Computed values

Within PET-OMat-S (machine-learned potential), orthorhombic ordered Hf0.25Ti0.75N (Cmmm, orthorhombic) (shear strain of +1.5% between the [100] and [010] directions) is found to have an energy relative to the unstrained structure of 0.854 meV per atom and a τ of 1.838 GPa. rhombohedral Mg4Zn3O7 (R-3m, rhombohedral) (+2.4% biaxial strain in (0001), no Poisson relaxation) was studied in rigid-ion Morse (force field), where its energy relative to the unstrained structure equals 13.41 meV per atom and its average of the two in-plane principal stresses (tension taken as positive) equals 9.056 GPa. Within PBE, orthorhombic Na2ZnSi2O6 (Fdd2, orthorhombic) (uniaxially strained by +2.25% along [010], zero transverse strain) is found to have an energy relative to the unstrained structure of 1.938 meV per atom and a uniaxial stress (+ tensile, − compressive) of 2.347 GPa. B2 NiZn ([001] axis strained uniaxially by -1.2%) was studied in MACE-MPA-0 (machine-learned potential), where its energy relative to the unstrained structure equals 0.107 meV per atom and its uniaxial stress (+ tensile, − compressive) equals -0.266 GPa. 10H-SiC (P3m1, trigonal) ([0001] axis strained uniaxially by -2%) was studied in SevenNet-0 (machine-learned potential), where its energy relative to the unstrained structure equals 5.147 meV per atom and its uniaxial stress (+ tensile, − compressive) equals -7.889 GPa. Within CHGNet 0.3.0+D3(BJ) (machine-learned potential), In2O3 (Pbcn) (-1.2% uniaxial strain along [001]) is found to have an energy relative to the unstrained structure of 0.766 meV per atom and a uniaxial stress (+ tensile, − compressive) of -1.509 GPa. rhombohedral Co3NiSi4 (R3, rhombohedral) (-1% (0001) biaxial strain) was studied in GFN1-xTB (tight binding), where its energy relative to the unstrained structure equals 1.636 meV per atom and its average of the two in-plane principal stresses (tension taken as positive) equals -2.339 GPa. Within MACE-MPA-0 (machine-learned potential), orthorhombic ordered PtGe0.5Si0.5 (Pmc21, orthorhombic) (+3% biaxial strain in (001), no Poisson relaxation) is found to have an energy relative to the unstrained structure of 27.14 meV per atom and an average of the two in-plane principal stresses (tension taken as positive) of 8.028 GPa. Within PET-MAD-S 1.6 (machine-learned potential), monoclinic WTi2SnS8 (C2/m, monoclinic) ([001] axis strained uniaxially by -1%) is found to have an energy relative to the unstrained structure of 0.481 meV per atom and a uniaxial stress (+ tensile, − compressive) of -0.788 GPa. Within rev-vdW-DF2, GeBiSbS4 (R3m) (+1% biaxial strain in the (0001) plane) is found to have an energy relative to the unstrained structure of 1.319 meV per atom and an average of the two in-plane principal stresses (tension taken as positive) of 0.937 GPa. α-quartz GeO2 (+3% biaxial strain in (0001), no Poisson relaxation) was studied in rigid-ion Morse (force field) (remark: doubtful), where its energy relative to the unstrained structure equals 7.608 meV per atom and its average of the two in-plane principal stresses (tension taken as positive) equals 3.793 GPa. Within PET-MAD-S 1.6 (machine-learned potential), orthorhombic RbRu2Ge2 (Fddd, orthorhombic) (+1% (100) biaxial strain) is found to have an energy relative to the unstrained structure of 1.772 meV per atom and an average of the two in-plane principal stresses (tension taken as positive) of 1.318 GPa. CoNi3Si8 (Pm-3m) (+1.5% biaxial strain in the (001) plane) was studied in MACE-MPA-0 (machine-learned potential), where its energy relative to the unstrained structure equals 3.464 meV per atom and its average of the two in-plane principal stresses (tension taken as positive) equals 2.748 GPa. monoclinic ordered Zr0.5Ti0.5O2 (P2/c, monoclinic) (+1% (010) biaxial strain) was studied in BLYP (remark: doubtful: it includes the strain energy of another functional's geometry), where its energy relative to the unstrained structure equals -4.648 meV per atom. monoclinic ordered Hf0.25Ti0.75Si (P21/m, monoclinic) (+1.5% (001) biaxial strain) was studied in MACE-MPA-0 (machine-learned potential), where its energy relative to the unstrained structure equals 6.692 meV per atom and its average of the two in-plane principal stresses (tension taken as positive) equals 4.534 GPa. Within PET-MAD-S 1.6+D3(BJ) (machine-learned potential), M'-YTaO4 (P2/c, monoclinic) (-0.8% (001) biaxial strain) is found to have an energy relative to the unstrained structure of 1.409 meV per atom and an average of the two in-plane principal stresses (tension taken as positive) of -2.366 GPa. Within PBEsol, tetragonal ordered Zn0.5Hg0.5S (P-4m2, tetragonal) ([100] axis strained uniaxially by +0.75%) is found to have an energy relative to the unstrained structure of 0.211 meV per atom and a uniaxial stress (+ tensile, − compressive) of 0.500 GPa. A two-dimensional (2D) nanosheet of Sb2SeTe2 (ε_biax = +4.8% in plane) was studied in PBE, where its energy relative to the unstrained structure equals 32.70 meV per atom and its mean normal membrane stress (tension positive) equals 3.198 N/m. Within GFN1-xTB (tight binding), hcp Pd (P63/mmc, hexagonal) (shear strain of +6.75% between the [1-100] and [0001] directions) is found to have an energy relative to the unstrained structure of 4.385 meV per atom and a τ of 1.304 GPa. InAlO3 (R32) (+1.6% biaxial strain in the (11-20) plane) was studied in MACE-MPA-0 (machine-learned potential), where its energy relative to the unstrained structure equals 5.008 meV per atom and its average of the two in-plane principal stresses (tension taken as positive) equals 4.577 GPa. WS2 (P63/mmc) (+3.6% biaxial strain in the (0001) plane) was studied in PET-OMat-S+D3(BJ) (machine-learned potential), where its energy relative to the unstrained structure equals 36.90 meV per atom and its average of the two in-plane principal stresses (tension taken as positive) equals 8.942 GPa. α-cristobalite SiO2 (P41212) (+1.5% biaxial strain in the (001) plane) was studied in non-SCC DFTB (tight binding), where its energy relative to the unstrained structure equals 1.331 meV per atom and its average of the two in-plane principal stresses (tension taken as positive) equals 1.029 GPa. CuInW2O8 (C2/c) (+0.5% biaxial strain in the (001) plane) was studied in PBEsol, where its energy relative to the unstrained structure equals 0.222 meV per atom and its average of the two in-plane principal stresses (tension taken as positive) equals 0.956 GPa. In2PAs (I-42d) (+1.5% uniaxial strain along [001]) was studied in PBE, where its energy relative to the unstrained structure equals 0.884 meV per atom and its uniaxial stress (+ tensile, − compressive) equals 0.754 GPa.